Computed values

crystal & case & functional & remark & result \\
\hline
free-standing (010) slab of polar orthorhombic (Pca21) ZrO$_2$ with 6 cation layers & 27 Å² surface cell with 1 × (3 O removed, 2 N substituted in) on each side, polar along [001] & r²SCAN+rVV10 & not checked against measurements; the bare film is only metastable & oxygen-to-nitrogen exchange reaction energy of the bare film with NH$_3$, evolving H$_2$O, per 3 O replaced by 2 N (negative when favoured) 5.029 eV; ionisation energy minus that of the adsorbate-free film (taken from the bulk valence band edge, mean of both sides) -1.63 eV \\
isolated slab with 5 metal-atom layers built from bulk P42/nmc HfO$_2$ in the (101) orientation & reference cell for hkl: 3.6 × 3.6 × 5.2 Å, adsorbate loading per face: 1 NH$_3$ per 45 Å² & r²SCAN on r²SCAN+rVV10 geometries & not checked against measurements; the bare film is only metastable; it may have no barrier to the lower form; only metastable & [E(slab + n NH$_3$) − E(bare slab) − n E(NH$_3$)]/n -1.307 eV \\